DFT results

Sc2MgSiSe6 in R-3, rhombohedral / LDA (remark: doubtful) / mean electron effective mass 0.18 electron masses
Zn2Pb2SSe3 in R3m, rhombohedral / SG4 / mean electron effective mass 0.59 electron masses
tetragonal CHN, under 2 GPa pressure / HSE06+D3 / mean electron effective mass 0.89 electron masses
C8H20AuF6N4P in C2/m, monoclinic / r2SCAN+D3(BJ) (remark: doubtful) / mean electron effective mass 1.90 electron masses
germanium(IV) selenide in I-42d, tetragonal, under 6 GPa pressure / LDA / mean electron effective mass 0.30 electron masses
SbOBr in P4/nmm, +4.5% biaxial strain in the (001) plane / HSE06+D3 / mean electron effective mass 0.34 electron masses
BaMgYTaO6 in F-43m / r2SCAN / mean electron effective mass 0.73 electron masses
AlInCaSe4 in I-4, tetragonal, ε_biax = +1% in the (100) plane / PBEsol / mean electron effective mass 0.26 electron masses